First-principles data

Formula & System & Method & Remark & Stable charge with the Fermi level at the VBM of β-Ga2O3 [e] & Stable charge with the Fermi level at the CBM of β-Ga2O3 [e] \\
\hline
V_O near the a-SiO2/β-Ga2O3(-201) interface & 2.9 Å into the β-Ga2O3 from interface 1, at a site bonded to 4 Ga & HSE06 & one site in one model; shallow levels aren't counted & 2 & -2 \\